DFT results

NbAs (#109), free-standing (100) slab, 0.69 nm thick,, 4-atomic-layer slab, ordered F adsorption on the top side at a coverage of 2.4 × 10¹⁴ atoms/cm², conduction along [010] at 300 K
functional: PBEsol on rescaled r²SCAN geometries
remark: not checked against measurements; a slightly lower magnetic state may exist; for the clean film: a slightly lower magnetic state may exist
ballistic conductance relative to the clean film along the same crystal direction: 0.716